DFT results

[PBEsol ΔSCF on r2SCAN+rVV10 geometries] non-crystalline SiO2 carrying 4.1 fluorine atoms per nm² of surface, C atom (in C2H6Al; bonded to 3 H and Al; one of 2 alike) of reacted AlMe3 (split into C2H6Al (on F and O) and CH3 (on Si)), coverage 0.69 per nm² (remark: its lab check passed, but had no case like this; one small patch, and a learned potential made the glass; the surface is metastable, as it has a lower form; other products may be lower): binding energy Eb of the carbon 1s level with respect to the vacuum level of the surface without adsorbates (calibrated to one measured line) = 289.62 eV
[RPBE ΔSCF on r2SCAN+rVV10 geometries] (111) face of TiN with a full O adlayer, one-third H-capped, occupying the positions of the missing next N layer, C atom (bonded to 3 H and In; one of 3 alike) of intact adsorbed InMe3, coverage 1.08 per nm² (remark: its lab check passed, but had no case like this; an idealized termination; the hole is probably overscreened in this small cell): C 1s BE (vs. EF, one-point calibration to experiment) = 284.13 eV
[RPBE ΔSCF on r2SCAN+rVV10 geometries] Mo(110) with one threefold-site O atom per two top-layer Mo atoms (2×1 periodicity), C atom (bonded to 3 H and S) of intact adsorbed MeSO3H, coverage 0.89 per nm² (remark: its lab check passed, but had no case like this; at best metastable, as a reacted form is lower): C 1s BE (vs. EF, one-point calibration to experiment) = 285.81 eV
[r2SCAN ΔSCF on r2SCAN+rVV10 geometries] Ru(0001), with a quarter layer of O in hcp hollows (2×2), C atom (in C2H6Al; bonded to 3 H and Al) of reacted AlMe3 (split into C2H6Al (on O and Ru) and CH3 (on Ru)), coverage 0.99 per nm² (remark: its lab check passed, but had no case like this; other products may be lower): C 1s BE (vs. EF, one-point calibration to experiment) = 283.45 eV
[PBEsol ΔSCF on r2SCAN+rVV10 geometries] amorphous Al2O3 with 7.2 F per nm², C atom (bonded to 3 H and C; one of 2 alike) of intact adsorbed acetylacetone (enol), coverage 0.90 per nm² (remark: its lab check passed, but had no case like this; one small patch, and a learned potential made the glass; the surface is metastable, as it has a lower form): binding energy Eb of the carbon 1s level with respect to the vacuum level of the surface without adsorbates (calibrated to one measured line) = 291.51 eV
[r2SCAN ΔSCF on r2SCAN+rVV10 geometries] amorphous Si3N4 surface with 4.3 NH2 and 4.3 NH groups per nm², C atom (in C6H18HfN3; bonded to 3 H and N; one of 6 alike) of the adsorbed product of the step N-H* + Hf(NMe2)4 → N-Hf(NMe2)3* + HNMe2, coverage 0.86 per nm² (remark: its lab check passed, but had no case like this; one small patch, and a learned potential made the glass; the surface is metastable, as it has a lower form; the product may have lower forms): binding energy Eb of the carbon 1s level with respect to the vacuum level of the surface without adsorbates (calibrated to one measured line) = 289.91 eV
[PBEsol ΔSCF on r2SCAN+rVV10 geometries] bare W(110) surface, C atom (in C10H10Hf; bonded to H and 2 C, and to 2 W of the surface; one of 2 alike) of reacted HfCp2Me2 (split into C10H10Hf (on W) and 2 × CH3 (on W)), coverage 0.88 per nm² (remark: its lab check passed, but had no case like this; other products may be lower): C 1s BE (vs. EF, one-point calibration to experiment) = 284.69 eV
[PBEsol ΔSCF on r2SCAN+rVV10 geometries] hydroxylated m-ZrO2(-111) at a bridging OH coverage of 4.5 nm⁻², C atom (bonded to 3 H and Si; one of 6 alike) of intact adsorbed SiMe3(NHSiMe3), coverage 0.75 per nm² (remark: its lab check passed, but had no case like this; a bond of the surface opens): binding energy Eb of the carbon 1s level with respect to the vacuum level of the surface without adsorbates (calibrated to one measured line) = 289.23 eV
[HSE06 ΔSCF on r2SCAN+rVV10 geometries] hydroxylated monoclinic HfO2(-111), with 2.3 terminal OH and 2.3 bridging OH per nm², C atom (bonded to 3 H and C; one of 6 alike) of intact adsorbed SiH2(NHtBu)2, coverage 0.76 per nm² (remark: its lab check passed, but had no case like this): binding energy Eb of the carbon 1s level with respect to the vacuum level of the surface without adsorbates (calibrated to one measured line) = 289.42 eV
[r2SCAN ΔSCF on r2SCAN+rVV10 geometries] Si(100)-(2×1), with one OH and one H on each dimer, and every OH on the same side of the row, C atom (bonded to 3 H and Ga; one of 3 alike) of intact adsorbed GaMe3, coverage 0.85 per nm² (remark: its lab check passed, but had no case like this): binding energy Eb of the carbon 1s level with respect to the vacuum level of the surface without adsorbates (calibrated to one measured line) = 287.61 eV
[r2SCAN ΔSCF on r2SCAN+rVV10 geometries] bare RuAl(110), C atom (bonded to 3 H and C; one of 2 alike) of intact adsorbed tricarbonyl(2,3-dimethylbutadiene)ruthenium, coverage 1.00 per nm² (remark: its lab check passed, but had no case like this; at best metastable, as a reacted form is lower; the hole is probably overscreened in this small cell; a charge-transfer final state, so the main line may lie higher): C 1s BE (vs. EF, one-point calibration to experiment) = 284.79 eV
[HSE06 ΔSCF on r2SCAN+rVV10 geometries] gaseous triethylarsine (AsEt3), C atom (bonded to 3 H and C; one of 3 alike), isolated molecule (remark: its lab check passed, but lacked some of these elements): binding energy Eb of the carbon 1s level with respect to the vacuum level on a scale anchored to one measured peak = 290.47 eV, C 1s binding energy shift relative to C bonded to 4 H in gas-phase CH4 = -0.37 eV
[PBEsol ΔSCF on r2SCAN+rVV10 geometries] pristine (010) facet of β-phase Ga2O3, C atom (in C5H7O2; bonded to 3 H and C; one of 2 alike) of reacted acetylacetone (enol) (split into C5H7O2 (on Ga) and H (on O)), coverage 0.73 per nm² (remark: its lab check passed, but had no case like this; the surface is metastable, as it has a lower form; other products may be lower): binding energy Eb of the carbon 1s level with respect to the vacuum level of the surface without adsorbates (calibrated to one measured line) = 291.00 eV
[PBEsol ΔSCF on r2SCAN+rVV10 geometries] Ir(111), with a quarter layer of O in fcc hollows (2×2), C atom (bonded to 2 F and C, and to O of the surface) of intact adsorbed hexafluorobutadiene, coverage 0.98 per nm² (remark: its lab check passed, but had no case like this; at best metastable, as a reacted form is lower; a bond of the surface opens): C 1s BE (vs. EF, one-point calibration to experiment) = 289.24 eV
[r2SCAN ΔSCF on r2SCAN+rVV10 geometries] bare Rh(111) surface, C atom (bonded to O and 2 C, and to Rh of the surface; C-O 1.36 Å, C-C 1.47 to 1.51 Å, C-surface Rh 2.16 Å) of intact adsorbed acetylacetone (enol), coverage 1.01 per nm² (remark: its lab check passed, but had no case like this): C 1s BE (vs. EF, one-point calibration to experiment) = 285.15 eV
[r2SCAN ΔSCF on r2SCAN+rVV10 geometries] bare Cu(111) surface, C atom (in C4H13AlN; bonded to 3 H and N; one of 2 alike) of reacted AlH3(NEtMe2) (split into C4H13AlN (on Cu) and H (on Cu)), coverage 1.14 per nm² (remark: its lab check passed, but had no case like this; other products may be lower; the hole is probably overscreened in this small cell): C 1s BE (vs. EF, one-point calibration to experiment) = 286.68 eV
[HSE06 ΔSCF on r2SCAN+rVV10 geometries] bixbyite-phase In2O3(111) after hydroxylation, with 3.4 OH/nm² in bridging positions, C atom (in CH3O3S; bonded to 3 H and S) of the adsorbed product of the step OH* + MeSO3H → O3SMe* + H2O, coverage 0.56 per nm² (remark: its lab check passed, but had no case like this; the product may have lower forms): binding energy Eb of the carbon 1s level with respect to the vacuum level of the surface without adsorbates (calibrated to one measured line) = 290.92 eV
[PBEsol ΔSCF on r2SCAN+rVV10 geometries] amorphous InGaZnO4 with 6.9 OH per nm², C atom (in C6H15O3Si; bonded to 2 H, O and C; C-O 1.44 Å, C-C 1.51 Å; one of 2 alike) of the adsorbed product of the step O-H* + Si(OEt)4 → O-Si(OEt)3* + EtOH, coverage 0.86 per nm² (remark: its lab check passed, but had no case like this; one small patch, and a learned potential made the glass; the surface is metastable, as it has a lower form; the product may have lower forms): binding energy Eb of the carbon 1s level with respect to the vacuum level of the surface without adsorbates (calibrated to one measured line) = 291.44 eV
[r2SCAN ΔSCF on r2SCAN+rVV10 geometries] gaseous isobutane, C atom (bonded to 3 H and C; one of 3 alike), isolated molecule: binding energy Eb of the carbon 1s level with respect to the vacuum level on a scale anchored to one measured peak = 290.39 eV, C 1s binding energy shift relative to C bonded to 4 H in gas-phase CH4 = -0.46 eV, initial-state contribution to the C 1s core-level shift relative to C bonded to 4 H in gas-phase CH4 = 0.12 eV, C 1s core-level shift minus its initial-state part, relative to C bonded to 4 H in gas-phase CH4 = -0.58 eV
[RPBE ΔSCF on r2SCAN+rVV10 geometries] bare (010) surface of NiSi (space group Pnma, b < a and b < c), C atom (bonded to 2 H, N and C) of intact adsorbed HNEtMe, coverage 0.89 per nm² (remark: its lab check passed, but had no case like this; the thin slab distorts; the surface is metastable, as it has a lower form): C 1s BE (vs. EF, one-point calibration to experiment) = 286.34 eV